{"formula": "diamond (C)", "case": "O(C)-Sn(C) pair, charge +1, spin 1/2, about Cs symmetry, nucleus: C with 4 C at 1.53 to 1.54 Å, 3.7 Å from the atom with the most spin, mean of 2 alike", "xc": "DD-PBE0 on HSE06 geometries", "carbon-13 contact hyperfine coupling [MHz]": 11.0, "¹³C anisotropic hyperfine parameter b (A∥ = a + 2b) [MHz]": 1.58, "atomic spin population (Voronoi partitioning) [electrons]": 0.011}
{"formula": "4H-SiC", "case": "C(Si)-Cl(C) pair, 4H polytype, charge +2, spin 1/2, on the hexagonal site of Si and the quasi-cubic site of C, about Cs symmetry, nucleus: C with 3 C at 1.56 to 1.57 Å, part of the defect and with the most spin", "xc": "r²SCAN on HSE06 geometries", "remark": "in a test radical the isotropic part was over 25% off the all-electron value", "carbon-13 contact hyperfine coupling [MHz]": 158, "¹³C anisotropic hyperfine parameter b (A∥ = a + 2b) [MHz]": 64.7}